DFT results

crystal; space group; case; theory; remark; result; experiment
Na₂Li₂PtO₄; No. 8; -; r2SCAN+rVV10; -; volume 11.6 Å³/atom; -
rh-In₂O₃; -; -; DSH; -; "computed width of the largest electronic gap close to E_F 3.720 eV; computed energy gap between occupied and unoccupied states 3.720 eV"; band gap = 3.0 eV (corundum type, approximate)
lautite (CuAsS); Pnma; -; TM; -; DOS within ~0.4 eV of E_F 0.094 states/eV per atom; -
TiCu₃; No. 194; substitutional Mn on the Cu site (Mn_Cu), 1 in 18; r²SCAN; -; "lattice parameter c 4.203 Å; mean dopant–neighbour distance over the 12 closest atoms 2.590 Å; volume change per atom -0.585 %"; -
AgSbO₃; No. 12; neutral H interstitial (Hᵢ), 30-atom cell, from the pure elements; LDA; doubtful: it includes the strain energy of another functional's geometry; energy of formation -0.41 eV; -
UCr₆P₄; No. 187; neutral Cr-on-P antisite (Cr_P) (9-fold site), 33-atom cell; r²SCAN; -; "average outward breathing displacement of the defect's nearest neighbours 0.034 Å; maximum host-atom displacement 0.070 Å"; -
La₂RuAlO₆; No. 148; (112̄0) surface, 5.5 Å film; r2SCAN+D3(BJ)-ATM; -; valence band maximum below the vacuum level 4.98 eV; -
FrInO₂; No. 122; (110) surface, 20.2 Å film; MS-PBEl; doubtful: the cell may not be fully relaxed; valence band maximum below the vacuum level 4.33 eV; -
Tl₃TiOF₅; No. 1; neutral Tl vacancy (V_Tl) (site 3 of 3), 30-atom cell, from the pure elements; PBEsol; -; energy of formation 2.33 eV; -
Y₃CuAl₅; -; (101̄0) thin film, about 12 Å thick (on the ordered crystal's own axes), with La for the outermost Y; HSE06; -; E_vac − E_F 2.90 eV; -
Pb6SnTe7; R-3; P substituting for Te (next to 5 Pb and 1 Sn), 1 in 14; SCAN; doubtful: the cells may differ in a second way, such as a distortion that only some of them made, so their differences needn't come from the stated change; computed width of the largest electronic gap close to E_F 0.714 eV; -
Co3Ni; R-3m; (11-20) surface, 4.9 Å film; r²SCAN; -; magnetization M 1.61 Bohr magnetons per atom; -